First-principles data

compound  symmetry  method  theoretical E_g [eV]
CuNi4CoW2  P4/mmm, #123  PBEsol+DMFT  0.00